Simulation summary

orthorhombic Na2ZnSe2 (Cmc21, #36); r2SCAN+rVV10; magnetic moment 0.0 μ_B/atom
orthorhombic NbMo2Al (Ama2, #40); r2SCAN+rVV10; magnetic moment 0.0 μ_B/atom